Computed values

Calculations on a silicon vacancy close to the Si(001)/Si$_{3}$N$_{4}$ interface (3.8 Å on the Si side of interface 2, site bonded to 4 Si atoms) with r²SCAN (remark: one site in one model; includes a wider rearrangement of the stack; not converged with the cell's size; the same calculation in HSE06 missed its lab check) yield a U_eff (q = 0) of 0.67 eV.

With HSE06, we obtain for Br on Si's site in diamond cubic Si (Fd-3m) (charge +1) (remark: rough, as its electronic state depends on the k-points) an on-site force constant of Br along the softest direction of 1.7 eV/Å², an intermediate principal on-site spring constant k$_{mid}$ of bromine of 1.7 eV/Å² and an on-site spring constant k$_{max}$ of bromine in the direction of greatest stiffness of 2.2 eV/Å².

Calculations on the gas-phase dissociation As(OMe)2 → As(OMe) + OCH3 with B2GP-PLYP-D3(BJ)//ωB97X-D3(BJ) (remark: not checked against measurements) yield a bond cleavage energy at 0 K of 3.04 eV.

Calculations on the elementary step CH$_{3}$C(CH$_{2}$)NC* → CH$_{3}$C(CH)NC* + H* at the Ni/Si-terminated (111) surface of NiSi with optB88-vdW//rev-vdW-DF2 (remark: the same calculation in rev-vdW-DF2 missed its lab check; the surface itself rearranges; the barrier may be far too high, as the path may not begin at the reactant's lowest pose) yield an activation energy from the adsorbed reactant of 1.48 eV.

With rev-vdW-DF2, we obtain for the CH$_{3}$CH$_{2}$CH$_{2}$CH$_{3}$/Ni(111) adsorption system (remark: this method missed its lab check) an E$_{ads}$ (negative if bound) of -0.46 eV and a ΔE$_{f}$ [CH$_{4}$(g)/H$_{2}$(g) reference] of 1.49 eV.

Calculations on perovskite-structured SrTiO$_{3}$ (epitaxial (111) film, 0% in-plane biaxial strain, P$\bar{1}$ symmetry) with LDA (remark: not checked against measurements) yield a strain energy referenced to the fully relaxed, stress-free cell of 0.5 meV per formula unit and an in-plane stress (σ$_{xx}$ + σ$_{yy}$)/2 (tensile positive) of 0.1 GPa.

With RPBE//rev-vdW-DF2, we obtain for the SiF$_{2}$CH$_{3}$/Mo(110) adsorption system (remark: the same calculation in rev-vdW-DF2 missed its lab check) an E$_{form}$ using CH$_{4}$, SiH$_{4}$, HF and H$_{2}$ gases as references of -2.53 eV.

With HSE06 on r2SCAN geometries, we obtain for an O atom (bonded to 1 Ga and 3 Zn; 3.51 Å from the defect) at an O vacancy (charge 0; the missing O was bonded to 2 In and 2 Zn; nearest metals In at 1.5 Å, Zn at 2.3 Å, In at 2.3 Å, Zn at 3.3 Å and Ga at 3.4 Å) in InGaZnO$_{4}$ (amorphous, low density, 5.24 g/cm³) (remark: such values missed their lab check; a learned potential made the glass) a nuclear quadrupole coupling constant C_Q of ¹⁷O of -3.43 MHz.

With RPBE on rescaled r2SCAN geometries, we obtain for a suspended 1.09 nm diameter [110]-oriented nanowire of Ta (No. 229) (longitudinal transport at 300 K, 24 atoms per period) (remark: not checked against measurements; functionals differ widely on its moments) a ballistic conductance at E − E$_{F}$ = -0.2 eV of 8.11 G₀, a ballistic conductance at E − E$_{F}$ = -0.1 eV of 11.5 G₀, a ballistic conductance at E − E$_{F}$ = +0.1 eV of 10.3 G₀ and a ballistic conductance at E − E$_{F}$ = +0.2 eV of 7.08 G₀.

With RPBE//rev-vdW-DF2, we obtain for the reaction PF2O* → PFO* + F* on Rh(211) an activation energy from the adsorbed reactant of 0.92 eV.

Calculations on SiF$_{3}$I(ads) → SiF$_{2}$I(ads) + F(ads) on Si-terminated NiSi$_{2}$(111) with harmonic transition-state theory on rev-vdW-DF2 (remark: this method missed its lab check on barriers; the path may rise further; only an estimate, as no saddle converged) yield a log10 of the forward rate coefficient in s⁻¹ at 200 °C of 7.2, a log10 of the forward rate coefficient in s⁻¹ at 300 °C of 8.0, a log10 of the forward rate coefficient in s⁻¹ at 400 °C of 8.6, a log10 of the reverse reaction rate per site in s⁻¹ at unit coverages and 300 °C of 1.9 and a log10 of the reactive sticking probability at 300 °C of -5.6.

With harmonic transition-state theory on RPBE//rev-vdW-DF2, we obtain for the reaction Ru(C2H5)Cp(CO)2* → Ru(cyclo[CCHCHCHCH])(C2H5)(CO)2* + H* on Ru(0001) precovered with 10.1 O per nm² (A = 1.59 nm²) (remark: any barrier to entering the layer is left out; may be too fast, as any rise to the separated fragments isn't counted) a log₁₀ of the reaction probability per gas-surface collision at 300 °C, without blocking by the layer of -22.4.

With r2SCAN ΔSCF on r2SCAN+rVV10 geometries, we obtain for a C atom (in C3H9Si; bonded to 3 H and Si; one of 3 alike) of the adsorbed product of the step O-H* + SiMe3(NMe2) → O-SiMe3* + HNMe2 on bixbyite-phase In$_{2}$O$_{3}$(111) after hydroxylation, with 3.4 OH/nm² in bridging positions (surface coverage 0.56 nm⁻²) (remark: its lab check passed, but had no case like this; the product may have lower forms) an E$_{B}$(C 1s) (adsorbate-free surface E$_{vac}$ = 0, calibrated to one experimental line) of 288.50 eV.

Calculations on the reaction Hf(NMe2)4 → HfC8H24N4(H)* (in which the surface's O-H bond parts, with what it took from the surface in brackets; Hf(NMe2)4 = tetrakis(dimethylamido)hafnium) at a full inhibitor layer of butylphosphonic acid (bound by BuPO3H2 + OH* → PC4H10O3* + H2O; 3.3 per nm²) on a-HfO$_{2}$ with a surface OH coverage of 6.7 per nm² (supercell area of 1.19 nm²) with ωB97M-V//r2SCAN+rVV10 (remark: not checked against measurements; a product has no bond to the surface, and might desorb; one patch of a glass that a learned potential made) yield a reaction energy from the separated reactants to the adsorbed products of 0.08 eV.

Calculations on an ordered monolayer of the aminosilane C6H17NSi (O-H* + R-SiMe2(NMe2) → O-SiMe2R* + HNMe2, R = ethyl) on β-Si3N4(0001) with 6.0 OH and 6.0 NH per nm² (2 molecules per nm², 1 per cell) with optB88-vdW on rev-vdW-DF2 geometries (remark: not checked against measurements) yield an average reaction energy per adsorbate (uncoated surface and gas as reference, negative = favourable) of -1.21 eV.

With ωB97M-V//r2SCAN+rVV10, we obtain for the reaction O-H* + IiPr → O* and (IiPr·H)* (IiPr = 1,3-diisopropylimidazol-2-ylidene) on methylated a-SiO$_{2}$ slab modeling SiOCH, bearing 2.8 Si-CH$_{3}$ groups and 1.4 OH groups per nm² (supercell area of 1.45 nm²) (remark: not checked against measurements; one patch of a glass that a learned potential made; the slab may have a lower form) a reaction energy from the separated reactants to the adsorbed products of -1.56 eV.

Calculations on the 12 O atoms (those within 4 Å of the defect) at an O vacancy holding one H (charge +1; as H on metal; the missing O was bonded to 2 Ga and 2 Zn; nearest metals Ga at 1.9 Å, Zn at 2.0 Å, Zn at 2.3 Å, Ga at 2.4 Å and Ga at 3.2 Å) in amorphous gallium-zinc oxide (5:1 Ga:Zn) with r²SCAN (remark: not checked against measurements; a learned potential made the glass; without the cell's charged background, about 0.2 eV higher per unit of positive charge) yield an initial-state ⟨E$_{B}$(defect) − E$_{B}$(no defect)⟩ for the O 1s level of the same atoms of 0.21 eV.

With r2SCAN-D4//PBE0-D3(BJ), we obtain for the gas-phase reaction WO2F2 → WOF2 + O (remark: not checked against measurements) a ΔH$_{diss}$(298 K) of the bond of 710.1 kJ mol⁻¹.

Calculations on the reaction CpNi(C3H5)(g) + SiH$_{2}$Cl$_{2}$(g) → CpNiH(g) + SiHCl$_{2}$CH$_{2}$CHCH$_{2}$(g) with ωB97X-D3(BJ) yield a Ni–C interatomic distance for the bond that reacts in the first reactant of 1.94 Å, a first-reactant Mayer bond order for the Ni–C bond that undergoes reaction of 1.96, a net charge on the Ni atom in reactant 1 by Hirshfeld partitioning of 0.10 e, a Si–H bond length (reacting bond, second reactant) of 1.47 Å, a Mayer bond order (MBO) of the reactive Si–H bond in the second reactant of 0.94 and a Hirshfeld charge of the silicon atom in the second reactant of 0.35 e.

Calculations on an interstitial H atom beneath the Cu(111) surface (9.9 H/nm² adlayer (5 per cell), weakest-bound atom placed in its most stable position 2.15 to 4.3 Å beneath the surface, all others adsorbed) with rev-vdW-DF2 yield a H height above the topmost atoms of the clean surface of -3.02 Å, a r(H–nearest Cu) of 1.80 Å, a distance from H to its nearest H neighbor in the adlayer of 4.31 Å and a QTAIM charge of H of -0.22 e.

Calculations on the oxidative reaction between the HO$_{2}$⁻ ion and the Ge–H bond of Ge(SiH$_{3}$)$_{3}$–H (model cluster for SiGe) in aqueous medium (3 additional explicit water molecules, 1 M etchant, single-step oxidation) with PBE0-D3(BJ)/SMD//B3LYP-D4 (remark: this method missed its lab check) yield a Gibbs free energy of association of the separated reactants into the reactant complex at 25 °C of 28.9 kJ mol⁻¹, a Gibbs energy of activation Δ‡G at 25 °C referenced to the separated reactants (Ge–O and H–O bond making, Ge–H and O–O bond breaking) of 101.2 kJ mol⁻¹ and a ΔG of the product complex vs. separated reactants (25 °C) of -328.7 kJ mol⁻¹.

Calculations on the decomposition of SiCl$_{3}$N(CH$_{3}$)$_{2}$* into SiCl$_{2}$N(CH$_{3}$)$_{2}$* and Cl* over Si/Ti-terminated TiSi$_{2}$(131) in the C54 phase (lattice constants ordered a < b < c) with rev-vdW-DF2 yield a TS Si···Cl distance (bond cleavage) of 2.16 Å, an absolute value of the transition-state imaginary frequency, frozen slab of 108 cm⁻¹, a net QTAIM charge on the adsorbate in the transition state of -0.29 e and a ZPVE correction to the forward barrier height of -0.03 eV.

With r²SCAN, we obtain for a free-standing 0.64 nm thick (100) film of TiN (Fm-3m) (3 atomic layers, with 5.6 O atoms/nm² adsorbed in an ordered layer on the top face) (remark: partly reconstructed from the ideal cut) a relaxed interlayer spacing d_1,2 (layers numbered from the top) of 2.247 Å and a relaxed interlayer spacing d_2,3 (layers numbered from the top) of 2.094 Å.

Calculations on scission of surface-bound Ir(CH$_{2}$CHCH$_{2}$)(CO)$_{3}$ into surface-bound Ir(CH$_{2}$CHCH$_{2}$)(CO)$_{2}$ and CO on the Al/Ir termination of IrAl(110) with harmonic transition-state theory on rev-vdW-DF2 (remark: this method missed its lab check on barriers) yield a log10 of the forward rate coefficient in s⁻¹ at 200 °C of 7.7, a log10 of the forward rate coefficient in s⁻¹ at 300 °C of 8.6, a log10 of the forward rate coefficient in s⁻¹ at 400 °C of 9.2, a log10 of the reverse reaction rate per site in s⁻¹ at unit coverages and 300 °C of 0.4 and a log10 of the reactive sticking probability at 300 °C of 0.0.

With PBE0-D3(BJ)//ωB97X-D3(BJ), we obtain for the gas-phase dissociation PMe2(NCO) → PMe2 + NCO (remark: not checked against measurements) a bond cleavage energy at 0 K of 3.83 eV.

Calculations on a free-standing (11-20) film of 6 cation layers cut from α (corundum, R-3c) Al2O3 (indexed on a 4.8 × 4.8 × 13.0 Å cell, at -2% biaxial strain, bare) with one-shot HSE06 on r2SCAN+rVV10 orbitals and geometries (remark: this method missed its lab check; the k-mesh can miss a band edge) yield an ionisation energy from the bulk band edge (mean of both faces) of 9.44 eV.

Calculations on the reaction O-H* + SiMe3(NMe2) → O-SiMe3* + HNMe2 (SiMe3(NMe2) = (dimethylamino)trimethylsilane) on monoclinic ZrO$_{2}$($\bar{1}$11), hydroxylated (4.5 bridging OH per nm²) (supercell area of 1.33 nm²) with optB88-vdW//r2SCAN+rVV10 (remark: r2SCAN+rVV10 missed its lab check on barriers) yield a saddle-point energy relative to the isolated reactants of -0.36 eV.

With GGA-PBEsol, we obtain for nickel-site gold in B2 AlNi (No. 221) (remark: not checked against measurements) a defect relaxation volume of 8.6 Å³, a slope of the defect formation energy versus biaxial strain in the (001) plane (tensile positive) of -64 meV/% and a strain derivative of the defect formation energy under uniaxial tension along [100] of -19 meV/%.

With PBEsol ΔSCF on r2SCAN+rVV10 geometries, we obtain for a surface Ta atom (bonded to 5 N, and to O of the adsorbate; 0.1 Å below the adsorbate-free surface's top heavy atom; Ta-N 1.96 to 2.72 Å, Ta-adsorbate O 1.92 Å) beside reacted O3 (split into 3 × O (on Ta)) on clean c-TaN(100) with a distorted structure (surface coverage 0.65 nm⁻²) (remark: its lab check passed, but had no case like this; the thin slab distorts; the surface is metastable, as it has a lower form; the slab is probably too thin, so it may be 0.4 eV off; other products may be lower) a XPS chemical shift of Ta 4f7/2 from the substrate component of 0.13 eV.

With ωB97M-V/SMD//B3LYP-D4 with no outer waters, we obtain for the binding of the C$_{5}$H$_{8}$NO$_{2}$⁻ anion to [Zn(H$_{2}$O)$_{6}$]²⁺ yielding [Zn(C$_{5}$H$_{8}$NO$_{2}$)(H$_{2}$O)$_{4}$]⁺ + 2 H$_{2}$O in water (ligand, in any protonation state: L-prolinate) (remark: this method missed its lab check; the method's mean absolute error on like measurements is 8.1 log units) a log10 of the stability constant at 25 °C of 12.6 and a standard free energy of reaction (ΔG°_r, 25 °C) of -71.9 kJ mol⁻¹.

Calculations on the gas-phase dissociation InF3(C2H4) → InF3 + C2H4 with PBE0-D3(BJ)//ωB97X-D3(BJ) (remark: not checked against measurements) yield a bond cleavage energy at 0 K of 0.76 eV.

With r²SCAN, we obtain for Al on Si's site next to interstitial C in 4H-SiC (P63mc) (4H polytype, charge -1, Cs symmetry, atom: the defect's C, with 1 C, 2 Si and 1 Al as neighbours) an Einstein frequency along the stiffest axis (all other atoms fixed) of 1205 cm⁻¹, a ν̃_E (intermediate-stiffness axis, all other atoms fixed) of 694 cm⁻¹ and an Einstein wavenumber along the softest principal axis (all other atoms fixed) of 536 cm⁻¹.